compound, case, functional, remark, result
interstitial F at the coincidence interface of B20 CoSi(001) with Ta-terminated WC-type TaN(0001), "most stable site, one solute atom per 1.54 nm², matched at 8:21 surface cells, rotated by 0°, TaN strained by -0.5% and -1.5%", r2SCAN meta-GGA, "an idealized interface, with no sites tried inside the TaN; may not be fully relaxed; the host has moments that may be an artifact; the interface was relaxed in a higher electronic state", shortest F-Ta distance from the solute 2.00 Å; shortest F-Si distance from the solute 2.52 Å; shortest F-N distance from the solute 2.58 Å; Bader charge of the F solute -0.82 e; Hirshfeld magnetic moment of the F solute 0.00 μB; Voronoi volume of the F solute 11.4 Å³
F interstitial at the coincidence interface between tetragonal MoSi2(110) and Ta-terminated TaN(0001) (WC structure), "most stable site, one solute atom per 0.71 nm², matched at 4:9 surface cells, rotated by 0.1°, TaN strained by 2.8% and 2.5%", r2SCAN meta-GGA, "an idealized interface, with no sites tried inside the TaN", shortest F-Ta distance from the solute 2.00 Å; shortest F-N distance from the solute 2.47 Å; shortest F-Si distance from the solute 2.67 Å; shortest F-Mo distance from the solute 2.71 Å; Bader charge of the F solute -0.81 e; Voronoi volume of the F solute 11.1 Å³